First-principles data

| Crystal | Symmetry | System | Theory | Remark | Result |
|---|---|---|---|---|---|
| O3Sr | Aea2 | - | r2SCAN | - | heat of formation -1.5 eV atom⁻¹ |
| Ca4Zn3 | Fmmm | - | PBEsol | - | electronic density of states near the Fermi level (within about 0.4 eV) 0.643 states/eV per atom |
| GeIn7Sr2 | P-4m2 | neutral Sr self-interstitial (Sr_i), 30-atom cell | SG4 | - | electronic density of states near the Fermi level (within about 0.4 eV) 0.423 states/eV per atom |
| GeInN2Ti4 | P-6m2 | (11-20) surface plane, 7.6 Å film | vdW-DF3-opt1 | - | workfunction 3.8 eV |
| Ag3GaPd4 | I4/mmm | (1 0 0) surface plane, 6.2 Å film | HSE06 | - | workfunction 4.7 eV |
| LaRh2NiB | P2/m | Co substituting for Ni, 1 in 6 | WC | - | electronic density of states near the Fermi level (within about 0.4 eV) 0.268 states/eV per atom |
| Sr4Pd8InGa3 | Fmm2 | - | PBEsol | - | electronic density of states near the Fermi level (within about 0.4 eV) 0.364 states/eV per atom; energy of mixing ΔE_mix (reference states: SrPd2In and SrPd2Ga, both in space group Pmmn) 2.794 meV per atom |
| Fe4GaAl5 | P4/mmm | Li substituting for Ga, 1 in 4 | PBEsol | doubtful | total spin moment per cell 6.574 Bohr magnetons |